ordered Ba0.5Ca0.5 (P-3m1) / DFT (PBEsol) / theoretical energy band gap 0.00 eV
ordered BaSe0.25Te0.75 (Cmmm) / DFT (PBEsol) / lowest zone-centre optic mode frequency (negative when imaginary) 42.68 1/cm / average ε_∞ 6.108 / orientationally averaged refractive index in the long-wavelength limit 2.471
A15 V3Pt (Pm-3n), +0.75% uniaxial strain along [110] / hybrid DFT (HSE06) / lowest zone-centre optic mode frequency (negative when imaginary) 116.8 1/cm
ZrNbTa2Ge2 (P4mm) / DFT (r2SCAN) / crystallographic density D_x 10.68 g/cc / mean nearest-neighbour distance 2.726 Å / lattice constant a 3.809 Å / lattice parameter c 7.406 Å / average Ta-site bond length (8 nearest neighbors) 2.724 Å
TiO3 (R-3m) / PET-OMat-S (machine-learned potential) (remark: doubtful: it relaxed to a cell whose proportions differ from the given one's by over 8%) / cell volume per atom 14.6 Å3/atom
In3GaP3Bi (Pmm2) / PET-OMAD-S (machine-learned potential) / Hill-averaged shear modulus G_H 23.71 GPa / Young's modulus E in the Hill approximation 62.32 GPa / Poisson's ratio (Hill) 0.315 / polycrystalline longitudinal elastic wave velocity v_l 3.940 km s⁻¹ / transverse acoustic velocity v_T in polycrystalline form 2.049 km s⁻¹ / θ_D from elastic constants 229.5 K
CsYIn2I4Br2 (P1), uniaxial strain ∥ [001]: +1% / GW (G0W0 from r2SCAN) / theoretical energy band gap 3.89 eV
Ni5Al3 (Cmmm) / DFT (PBEsol) / E_f -0.53 eV/atom
GaB4As2P2Sb (P1) / DFT (LDA) (remark: doubtful: it includes the strain energy of another functional's geometry) / mixing energy relative to GaB4P4Sb and GaB4As4Sb in the I-4 structure 2.341 meV/atom
VGe (P213), on the lattice of RuGe / DFT (PBEsol) (remark: without LO-TO splitting) / ω_max(Γ) 333 1/cm
In2AlBP4 (Amm2) / hybrid DFT (HSE06) / theoretical lowest direct band-gap energy E_dir 1.015 eV
Ga2Al2AsP3 (P3m1) / r2SCAN+SOC / theoretical energy band gap 1.44 eV